Computed values

Calculations on antifluorite Rb2O (Fm-3m) with BLYP yield a lattice parameter a of 6.990 Å. As measured, it has a = 6.742 Å (cubic).